Simulation summary

Q: What does PET-OMat-S (machine-learned potential) give for Au7Mo (P-6m2, hexagonal)?
A: The volume is 17.8 Å³/atom.

Task: estimate the DFT-PBEsol result for Ta2Nb3Au (Cmmm).
Answer: volume 17.4 Å³/atom

Q: What does SCAN give for ordered Al0.75Ga0.25N (Pm-3m, cubic)?
A: The median energy of the optical transitions is 9.818 eV.

Task: estimate the DFT-r2SCAN result for FeInMn6O2 (Fm-3m, cubic).
Answer: magnetic moment 2.50 μB/atom

Q: What does r²SCAN+rVV10 give for V3Cr2Al (P4/mmm)?
A: The volume is 12.8 Å³/atom.

Q: What does GFN1-xTB (tight binding) give for WMo3Se8 (P-6m2) (remark: doubtful: it relaxed to a cell whose proportions differ from the given one's by over 8%)?
A: The hole mass (harmonic mean over directions) is 0.818 m_e.

Task: estimate the PET-MAD-S 1.6 (machine-learned potential) result for SSb2Zn4 (I4/mmm, tetragonal) (remark: without LO-TO splitting).
Answer: highest zone-center phonon 297 cm-1

Task: estimate the DFT-r2SCAN result for MgMnCoPt (P-42m) (-1% biaxial strain in the (100) plane).
Answer: volume 14.1 Å³/atom